Simulation summary

Crystal; Symmetry; Functional; Result
Ti2ReB2; P4/mbm, No. 127; DFT-r2SCAN; "density 9.07 g cm⁻³; energy above the lowest-energy combination of other phases -46 meV atom⁻¹; energy of cohesion 6.72 eV/atom; density of states at the Fermi energy 0.21 per eV per atom"
Sr3As4; Fdd2, No. 43; DFT-r2SCAN; "density 4.64 g cm⁻³; energy above the lowest-energy combination of other phases -13 meV atom⁻¹; energy of cohesion 3.56 eV/atom"